DFT results

an oxygen vacancy close to the Si(001)–SiO$_{2}$ interface in structural model 2 (a-SiO$_{2}$ side, 0.2 Å from interface 1, site with 2 Si nearest neighbors) was studied in HSE06 (remark: one site in one model), where its total spin magnetization in charge state 0 equals 0.00 μ_B and its shortest Si-Si distance across the vacancy in charge state 0 equals 2.56 Å. Within r2SCAN+rVV10, AsH$_{3}$ on the Si$_{0.5}$Ge$_{0.5}$(100) surface bearing OH on Si and H on Ge of every dimer in the alternate-side configuration (molecular adsorbate, areal density 0.82 nm⁻²) (remark: one random arrangement of the alloy) is found to have a net Bader charge of the adsorbate of 0.02 e and an adsorption-induced vacuum level shift of 0.04 eV. Within ωB97M-V/SMD//B3LYP-D4, the first intermediate in the aqueous cleavage of the Si-N bond of Si(NH2)2F-NHSiH3 (a cluster model of silicon nitride) by water (6 further explicit waters, in pure water, associative path; at this point: adduct) is found to have a Wiberg bond order between the central Si and the leaving N of 0.75, a charge of the central Si in Knizia's intrinsic atomic orbital scheme of 1.80 e, a q$_{IAO}$(leaving N) of -1.19 e and a Si-O WBO (newly formed bond) of 0.37. hydrogen interstitial defect in a-Ga-Zn-O, Ga/Zn = 1/5 was studied in r²SCAN (remark: a learned potential made the glass; not checked against measurements; some of its traps are shallow in r2SCAN, and may ionise in a larger cell), where its site-to-site spread (1σ) in the energy of an OH group next to two trapped electrons, referenced to the hydride, for charge state -1 equals 0.26 eV. Within RPBE ΔSCF on r2SCAN+rVV10 geometries, a Co atom (bonded to 5 C and Co; one of 2 alike) of gaseous dicobalt hexacarbonyl tert-butylacetylene (CCTBA) (isolated gas-phase molecule) (remark: less sure for a transition metal in a compound) is found to have a core-level Co 2p3/2 binding-energy shift (relative to Co bonded to 7 C in gaseous CoCp(CO)2) of 0.38 eV. Within r²SCAN, oxygen interstitial defect in a-In-Ga-O, In/Ga = 3/1 (-1 charge state, O coordinated to three In atoms at 2.09, 2.30 and 2.62 Å) (remark: a learned potential made the glass) is found to have a net charge on that O (Bader partitioning) of -0.94 e. Mo at an interstitial site ($\mathrm{Mo_{i}}$) in monoclinic hafnium oxide (M$_{tot}$ = 1 μ_B at q = +1, M$_{tot}$ = 0 μ_B at q = 0) was studied in HSE06 (remark: the spin is unsure), where its ΔQ in the one-dimensional configuration coordinate diagram (+1/0) equals 2.53 amu^½ Å and its maximum ionic displacement between the +1 and 0 charge states equals 0.14 Å. Within harmonic transition-state theory on optB88-vdW//rev-vdW-DF2, the surface reaction C$_{2}$H$_{5}$_ads → CH$_{3}$CH_ads + H_ads on single-crystal Ir(211) (remark: the same calculation in rev-vdW-DF2 missed its lab check on barriers) is found to have a 200 °C forward rate constant, log10(k/s⁻¹) of 12.4, a 300 °C forward rate constant, log10(k/s⁻¹) of 12.5, a 400 °C forward rate constant, log10(k/s⁻¹) of 12.6 and a common logarithm of the rate constant of the back reaction in s⁻¹ per site, at 300 °C and unit coverages of 7.3. Within PBE0-D3(BJ), the gas-phase reaction InCl2(NEt2) → InCl2(NHEt) + C2H4 is found to have an imaginary frequency of the transition state (absolute value) of 1649 cm-1, a R$_{TS}$(C-H) for bond breaking of 1.656 Å, a R$_{TS}$(N-C) for bond breaking of 1.537 Å and a length of the incipient N-H bond at the first-order saddle point of 1.163 Å. Within PBE0-D3(BJ)//ωB97X-D3(BJ), the gas-phase DEA pathway from AlF(NH$_{2}$)$_{2}$ to the fragment anion NH$_{2}$⁻ and its neutral counterpart AlF(NH$_{2}$) (remark: not checked against measurements) is found to have a 0 K thermochemical limit for the reaction of 3.85 eV. A surface Si atom (bonded to 3 O, and to C of the adsorbate; 1.9 Å below the adsorbate-free surface's top heavy atom) beside reacted C2H4 (turned into C3H7 (with CH3 from the slab, on Si)) on CH$_{3}$-terminated amorphous SiO$_{2}$ (4.1 Si-CH$_{3}$ nm⁻²) (at a coverage of 0.69/nm²) was studied in PBEsol ΔSCF on r2SCAN+rVV10 geometries (remark: its lab check passed, but had no case like this; one small patch, and a learned potential made the glass; other products may be lower), where its binding energy E$_{b}$ of the silicon 2p3/2 level with respect to the vacuum level of the surface without adsorbates (calibrated to one measured line) equals 107.16 eV and its binding energy offset of the silicon 2p3/2 photoemission peak from the substrate's own peak equals -0.67 eV. Within r2SCAN-D4//PBE0-D3(BJ), the gas-phase reaction Fe(Me-amd)3 + H2O → Fe(OH)(Me-amd)2 + HMe-amd (Me-amd: N,N'-dimethylacetamidinato) (remark: not checked against measurements; a ground state's spin is unsure) is found to have a heat of reaction at 298 K (ΔH, negative if exothermic) of 10.7 kJ mol⁻¹. gaseous MnOCl⁺ (sextet, rearranged, cation of: chlorooxomanganese) was studied in ωB97X-D3(BJ) (remark: a ground state's spin is unsure), where its harmonic frequency 1 of 3 (lowest to highest) equals 208 cm-1, its harmonic frequency 2 of 3 (lowest to highest) equals 636 cm-1 and its harmonic frequency 3 of 3 (lowest to highest) equals 730 cm-1. the reaction Al(N(CH3)2)2(Cp)* → Al(N(CH3)2)(Cp)* + N(CH3)2* on Al-terminated Al3Ta(110) was studied in optB88-vdW//rev-vdW-DF2 (remark: this method puts whole depositions too far uphill), where its reaction energy E$_{rxn}$, non-interacting separate adsorbates equals -0.01 eV. CH$_{3}$CHC(O)CHCHCHCH* + O* -> CH$_{2}$CHC(O)CHCHCHCH* + OH* on Ni (111) was studied in r2SCAN+rVV10//rev-vdW-DF2 (remark: the same calculation in rev-vdW-DF2 missed its lab check; close to its periodic image, so may depend on the cell's size), where its E$_{act}$ vs. separately adsorbed reactants equals 1.16 eV. Within r²SCAN, an extra Cu atom in amorphous fluorosilicate glass (SiOF) with 7% F (charge state +1, averaged over the lowest-energy site in each cell) (remark: the glass is a bond-switching model) is found to have a QTAIM charge of Cu of 0.73 e and a net spin moment of 0 μ_B.